First-principles data

DD-r²SCAN predicts that a Sn substitutional on Hf in monoclinic HfO2 (P21/c) (spin magnetic moments of 0 and 1 μB in charge states 0 and -1, respectively) (remark: one charge is never the lowest (negative U); from an extrapolated curve; such barriers missed their lab check, and real ones can be far lower) has a classical electron capture barrier at charge 0 from the configuration coordinate diagram of 0.00 eV and a Marcus-theory energy barrier to electron capture, initial charge 0 of 0.00 eV.
DD-r²SCAN predicts that As on Si's site in β-Si3N4 (P63/m) (net spin 0 μB at charge -1 and 1 μB at charge -2) (remark: it has rearranged away from the named sites; one charge is never the lowest (negative U); the carrier changes its orbital on the way; from an extrapolated curve; such barriers missed their lab check, and real ones can be far lower) has a classical electron capture barrier at charge -1 from the configuration coordinate diagram of 0.01 eV.
HISS predicts that a N substitutional in diamond cubic Si (spin magnetic moments of 1 and 0 μB in charge states 0 and -1, respectively) (remark: such barriers missed their lab check, and real ones can be far lower) has a classical electron capture barrier at charge 0 from the configuration coordinate diagram of 0.00 eV, a Marcus-theory energy barrier to electron capture, initial charge 0 of 0.00 eV and a nonradiative hole capture barrier in the Marcus approximation, charge state -1 before capture of 1.02 eV.
DFT (r2SCAN) gives a Sb substitutional on Ga in alpha-GaN (spin magnetic moments of 1 and 0 μB in charge states +1 and 0, respectively) (remark: one vibration describes it poorly; such barriers missed their lab check, and real ones can be far lower) a classical electron capture barrier at charge +1 from the configuration coordinate diagram of 0.11 eV.
DD-r²SCAN predicts that a missing Ga atom in β-Ga2O3 (Ga site type: 4 × O at mean 1.84 Å, spin polarization 2 μB at q = -1 and 1 μB at q = -2, metastable minimum used for q = -2) (remark: one charge is never the lowest (negative U); from an extrapolated curve; such barriers missed their lab check, and real ones can be far lower) has a classical electron capture barrier at charge -1 from the configuration coordinate diagram of 0.24 eV.
HISS gives a Zn substitutional on Si in low quartz (SiO2) (spin magnetic moments of 2 and 1 μB in charge states +2 and +1, respectively) (remark: it has rearranged away from the named sites; the same atoms are lower as another defect; the spin is unsure; the carrier changes its orbital on the way; a real capture probably passes through an excited state; from an extrapolated curve; such barriers missed their lab check, and real ones can be far lower) a classical hole capture barrier at charge +1 from the configuration coordinate diagram of 0.11 eV.
DD-r²SCAN predicts that a Mn substitutional on Ga in ZnGaInO4 (P2/m) (ordered cation arrangement, net magnetization 2 μB (q = +2), 3 μB (q = +1)) (remark: such barriers missed their lab check, and real ones can be far lower) has a classical hole capture barrier at charge +1 from the configuration coordinate diagram of 0.10 eV.
HISS gives a Ni substitutional on Al in wurtzite AlN (P63mc) (spin magnetic moments of 3 and 2 μB in charge states 0 and -1, respectively) (remark: such barriers missed their lab check, and real ones can be far lower) a classical hole capture barrier at charge -1 from the configuration coordinate diagram of 1.02 eV and a nonradiative hole capture barrier in the Marcus approximation, charge state -1 before capture of 0.85 eV.
HISS predicts that a Cu substitutional on Si in 4H-SiC (Si_h site, net magnetic moment 3 μB when the charge is 0 and 2 μB when it is -1) (remark: such barriers missed their lab check, and real ones can be far lower) has a classical hole capture barrier at charge -1 from the configuration coordinate diagram of 1.43 eV and a nonradiative hole capture barrier in the Marcus approximation, charge state -1 before capture of 1.25 eV.
HISS predicts that F on C's site in C (Fd-3m) (net spin 1 μB at charge +2 and 0 μB at charge +1) (remark: may be a broken-symmetry spin state; the carrier changes its orbital on the way; such barriers missed their lab check, and real ones can be far lower) has a classical hole capture barrier at charge +1 from the configuration coordinate diagram of 0.00 eV and a nonradiative hole capture barrier in the Marcus approximation, charge state +1 before capture of 0.00 eV.
HISS gives a vacancy of O in Si2N2O (Cmc21) (net spin 1 μB at charge -1 and 0 μB at charge -2) (remark: a lower electronic state was found; such barriers missed their lab check, and real ones can be far lower) a classical electron capture barrier at charge -1 from the configuration coordinate diagram of 0.18 eV and a Marcus-theory energy barrier to electron capture, initial charge -1 of 0.19 eV.
hybrid DFT (HSE06) predicts that Os on Zr's site in monoclinic ZrO2 (P21/c) (net spin 1 μB at charge +3 and 2 μB at charge +2) (remark: the host also self-traps holes; such barriers missed their lab check, and real ones can be far lower) has a classical hole capture barrier at charge +2 from the configuration coordinate diagram of 0.01 eV and a nonradiative hole capture barrier in the Marcus approximation, charge state +2 before capture of 0.01 eV.
hybrid DFT (HSE06) gives a Re substitutional on Si in zinc-blende Si0.5Ge0.5 (ordered alloy, total magnetic moment 1 μB for q = 0 and 0 μB for q = -1) (remark: such barriers missed their lab check, and real ones can be far lower) a classical electron capture barrier at charge 0 from the configuration coordinate diagram of 1.64 eV, a Marcus-theory energy barrier to electron capture, initial charge 0 of 1.84 eV and a nonradiative hole capture barrier in the Marcus approximation, charge state -1 before capture of 0.81 eV.
DD-r²SCAN predicts that a Sb substitutional on Al in alpha-Al2O3 (R-3c) (spin magnetic moments of 1 and 0 μB in charge states +1 and 0, respectively) (remark: one charge is never the lowest (negative U); such barriers missed their lab check, and real ones can be far lower) has a classical electron capture barrier at charge +1 from the configuration coordinate diagram of 1.51 eV, a Marcus-theory energy barrier to electron capture, initial charge +1 of 1.66 eV and a nonradiative hole capture barrier in the Marcus approximation, charge state 0 before capture of 2.06 eV.